Simulation summary

According to RPBE-D3//r2SCAN+rVV10, HNMe2 adsorbed on bare α-quartz SiO2(0001), closed by siloxane bridges (undissociated, 0.70 molecules/nm²) (remark: not checked against measurements) has an electronic adsorption energy ΔE_ads, exothermic negative of -0.33 eV.

According to ωB97M-V//r2SCAN+rVV10, Ta(NMe2)5 adsorbed on Si(100)-(2×1), with one F on each dimer atom (coverage 0.85 per nm², intact) (remark: not checked against measurements; at best metastable, as a reacted form is lower in r2SCAN+rVV10) has an electronic adsorption energy ΔE_ads, exothermic negative of -1.21 eV.